First-principles data

Compound  Symmetry  System  Functional  Remark  Result
model native oxide of W: a-WO₃, 4.1 OH nm⁻²  -  reaction [C4H9O3P]H* + MoCl5 → [C4H9O3P]MoCl4* + HCl at a full inhibitor layer of butylphosphonic acid (bound by BuPO3H2 + OH* → PC4H10O3* + H2O; 1.4 per nm²), surface cell area 1.46 nm²  optB88-vdW//r2SCAN+rVV10  not checked against measurements; a chelated product may be lower; one patch of a glass that a learned potential made  ΔE_rxn (separated reactants → separated products) 0.27 eV
the aqueous cleavage of the Ge-N bond of Ge(OH)3-NHGeH3 (a cluster model of germanium oxynitride) by acid hydrolysis with H3O⁺  -  3 further explicit waters, etchant at 1 mol/L, associative path  LC-ωPBE-D3(BJ)/SMD//B3LYP-D4  this method missed its lab check; the change with temperature is unreliable  per-bond log10 TST rate (rate in s⁻¹) for 1 M etchant at T = 80 °C 5.5; per-bond log10 TST rate (rate in s⁻¹) for 1 M etchant at T = 160 °C 4.8
gas-phase dissociative electron attachment e⁻ + TiCl3(NMe2) → TiCl2(NMe2)⁻ + Cl  -  -  ωB97M-V//ωB97X-D3(BJ)  not checked against measurements  thermodynamic threshold energy at 0 K 2.68 eV
AlN (aluminum nitride)  No. 186  nitrogen recoil atom, WZ, PKA coordinated by 4 Al, 192 atoms, 0 K, [0.45 -1 0.55 0.56] recoil, 32° to a PKA→bonded neighbor vector, impact parameter b = 1.0 Å for Al 1.6 Å downrange  r2SCAN molecular dynamics  -  maximum excursion d_max of the primary knock-on atom (PKA) following a recoil of 11.9 eV 1.17 Å; maximum excursion d_max of the primary knock-on atom (PKA) following a recoil of 17.2 eV 1.72 Å; maximum excursion d_max of the primary knock-on atom (PKA) following a recoil of 20.6 eV 2.43 Å; maximum excursion d_max of the primary knock-on atom (PKA) following a recoil of 22.6 eV 3.96 Å; maximum excursion d_max of the primary knock-on atom (PKA) following a recoil of 24.8 eV 4.15 Å